DFT results

compound; space group; system; functional; remark; result; experiment
Mg2Sn2SiO8; C2/m; -; r²SCAN; -; mean electron effective mass 0.35 electron masses; -
tetragonal CsKCu₂C₄; P4/mmm; (001) in-plane biaxial strain of +1.5%, no out-of-plane cell relaxation; PET-OMat-S (machine-learned potential); -; "energy relative to the unstrained cell 1.532 meV/atom; mean in-plane stress, positive in tension 0.620 GPa"; -
TiVSn2S8; P-3m1; -2.4% biaxial strain in the (0001) plane; HSE06+D3(BJ); -; largest spin moment on one atom 1.168 μB; -
tetragonal Ag₂InAsTe₄; I4̄; -; r²SCAN; -; volume 34 Å³ per atom; -
tetragonal V₃Ta₅; P4/mmm; -; PET-OMat-S (machine-learned potential); without LO-TO splitting; highest zone-center phonon frequency 215 cm⁻¹; -
tetragonal MoPt₃Cu₂; P4/mmm; biaxial ε∥ = -1%, (001) plane; PET-OMAD-S (machine-learned potential); -; volume 14 Å³ per atom; -
monoclinic PtNiSi₂; Pm; (001) in-plane biaxial strain of +1.6%, no out-of-plane cell relaxation; PBEsol; -; "density of states within about 0.4 eV of the Fermi level 0.286 states/eV per atom; energy relative to the unstrained cell 8.761 meV/atom; mean in-plane stress, positive in tension 6.391 GPa"; -
hexagonal Mg₂CoSn; P6₃/mmc; -; PET-OMat-S (machine-learned potential); without LO-TO splitting; highest zone-center phonon frequency 275 cm⁻¹; -
monoclinic Y₅HfN₆; C2/m; under 15 GPa; AM05; -; theoretical band gap 0.0 eV; -
hexagonal SnS₂; P6̄m2; constrained to the MoS₂ lattice; r²SCAN+D3(BJ); -; theoretical band gap 0.0 eV; unstrained SnS2 (P-3m1): band gap = 2.31 eV
tetragonal Co₇Ga; I4/mmm; -; PBEsol; -; net magnetic moment 1.2 μB per atom; -
tetragonal CrSn₂O₆; P4₂/mnm; -1.6% uniaxial deformation along [110]; r²SCAN; -; net magnetic moment 0.2 μB per atom; -
C4H10Br2CuN10; P-1; at 4 GPa; r²SCAN+D3(BJ); doubtful; mean electron effective mass 4.78 electron masses; -
monoclinic MnFe₃B₄; C2/m; -; HISS; doubtful: it includes the strain energy of another functional's geometry; energy relative to the Pmm2 order 1.504 meV/atom; -
rhombohedral Mn₃Cr₅Fe₃Si₅; R3m; biaxial ε∥ = +1.5%, (0001) plane; r²SCAN; doubtful; theoretical band gap 0.0 eV; -
rhombohedral BaIrRh₂In₄; R3̄m; -; PBEsol; -; formation energy -0.3 eV per atom; -